DFT results

Task: estimate the r2SCAN+rVV10 result for RbCaNpBr6 (P-31c, no. 163).
Answer: Np-projected spin moment magnitude from a calculation with spin-orbit coupling 3.64 μB and total spin moment M_spin with spin–orbit coupling (SOC) 3.88 μB per formula unit

Task: estimate the DFT-r2SCAN result for Cs2TlGdF6 (Fm-3m, no. 225).
Answer: Gd-projected spin moment magnitude from a calculation with spin-orbit coupling 6.80 μB and total spin moment M_spin with spin–orbit coupling (SOC) 6.97 μB per formula unit

Q: What does r2SCAN+U give for GaCrSbO6 (P42nm, no. 102)?
A: The Cr-projected spin moment magnitude from a calculation with spin-orbit coupling is 1.75 μB.

Q: What does DFT-r2SCAN give for Pd3Pt7Cu2 (P2/m, no. 10)?
A: The Pd-projected spin moment magnitude from a calculation with spin-orbit coupling is 0.00 μB and the Pt-projected spin moment magnitude from a calculation with spin-orbit coupling is 0.00 μB.

Q: What does DFT-r2SCAN give for Li2YbPuF8 (I-4, no. 82)?
A: The Yb-projected spin moment magnitude from a calculation with spin-orbit coupling is 0.55 μB, the Pu-projected spin moment magnitude from a calculation with spin-orbit coupling is 4.00 μB and the total spin moment M_spin with spin–orbit coupling (SOC) is 3.94 μB per formula unit.

Q: What does r2SCAN+rVV10 give for KPu2S3 (P63/mmc, no. 194)?
A: The Pu-projected spin moment magnitude from a calculation with spin-orbit coupling is 4.72 μB and the total spin moment M_spin with spin–orbit coupling (SOC) is 10.67 μB per formula unit.

Q: What does r2SCAN+U give for LaCe2O4I (P4/mmm)?
A: The Ce-projected spin moment magnitude from a calculation with spin-orbit coupling is 0.91 μB and the total spin moment M_spin with spin–orbit coupling (SOC) is 1.98 μB per formula unit.

Q: What does r2SCAN+U give for RaSrCu2O4 (P4/mmm, no. 123)?
A: The Cu-projected spin moment magnitude from a calculation with spin-orbit coupling is 0.52 μB.

Task: estimate the DFT-r2SCAN result for KOsSbO6 (Imma).
Answer: Os-projected spin moment magnitude from a calculation with spin-orbit coupling 0.80 μB and total spin moment M_spin with spin–orbit coupling (SOC) 1.89 μB per formula unit

Task: estimate the r2SCAN+rVV10 result for Na3Sc2PaTe6 (C2/m, no. 12).
Answer: Sc-projected spin moment magnitude from a calculation with spin-orbit coupling 0.18 μB, Pa-projected spin moment magnitude from a calculation with spin-orbit coupling 1.12 μB and total spin moment M_spin with spin–orbit coupling (SOC) 1.82 μB per formula unit

Q: What does DFT-r2SCAN give for CrIrP (Pnma)?
A: The Cr-projected spin moment magnitude from a calculation with spin-orbit coupling is 3.14 μB.

Q: What does r2SCAN+rVV10 give for In3NpCl7 (Cm, no. 8)?
A: The Np-projected spin moment magnitude from a calculation with spin-orbit coupling is 2.75 μB and the total spin moment M_spin with spin–orbit coupling (SOC) is 2.88 μB per formula unit.

Q: What does r2SCAN+rVV10 give for Fr2Cr3Se6 (C2/m, no. 12)?
A: The Cr-projected spin moment magnitude from a calculation with spin-orbit coupling is 2.91 μB, the Se-projected spin moment magnitude from a calculation with spin-orbit coupling is 0.17 μB and the total spin moment M_spin with spin–orbit coupling (SOC) is 8.17 μB per formula unit.

Task: estimate the DFT-r2SCAN result for MnNiIrAl (F-43m).
Answer: Mn-projected spin moment magnitude from a calculation with spin-orbit coupling 3.70 μB, Ni-projected spin moment magnitude from a calculation with spin-orbit coupling 0.88 μB, Ir-projected spin moment magnitude from a calculation with spin-orbit coupling 0.42 μB and total spin moment M_spin with spin–orbit coupling (SOC) 4.96 μB per formula unit

Q: What does DFT-r2SCAN give for Ni2Rh4IrPt2 (C2/m)?
A: The Ni-projected spin moment magnitude from a calculation with spin-orbit coupling is 0.93 μB, the Rh-projected spin moment magnitude from a calculation with spin-orbit coupling is 0.53 μB, the Ir-projected spin moment magnitude from a calculation with spin-orbit coupling is 0.28 μB, the Pt-projected spin moment magnitude from a calculation with spin-orbit coupling is 0.19 μB and the total spin moment M_spin with spin–orbit coupling (SOC) is 4.40 μB per formula unit.

Task: estimate the DFT-r2SCAN result for VCoPt14 (P4/mmm, no. 123).
Answer: V-projected spin moment magnitude from a calculation with spin-orbit coupling 1.18 μB, Co-projected spin moment magnitude from a calculation with spin-orbit coupling 2.28 μB and total spin moment M_spin with spin–orbit coupling (SOC) 2.82 μB per formula unit